At the r²SCAN level, a Zn atom (bonded to 4 O; 3.74 Å from the defect) at an O vacancy holding two H (charge +2; as one H on metal and a hydroxyl; the missing O was bonded to 3 In and 1 Zn; nearest metals In at 2.1 Å, In at 2.1 Å, In at 2.6 Å, Zn at 2.7 Å and Ga at 3.2 Å) in InGaZnO4 quenched into the amorphous state at 3 K ps⁻¹ (remark: not checked against measurements; a learned potential made the glass; without the cell's charged background, about 0.2 eV higher per unit of positive charge; with the core hole its sign may differ) shows an initial-state Zn 1s core-level binding energy shift relative to the Zn average in the defect-free film of -0.02 eV and a defect-induced initial-state shift in the Zn 1s binding energy of the same atom of 0.18 eV. According to HSE06-D3//r²SCAN+rVV10, AlMe2Cl adsorbed on α-quartz SiO2(10-10) with 7.6 vicinal silanols per nm² (molecularly adsorbed at 0.76 per nm²) (remark: the same calculation in r2SCAN+rVV10 missed its lab check; counts from the monomer, though the vapour can be largely dimers) has an E_slab+ads − E_slab − E_ads,free of -1.45 eV.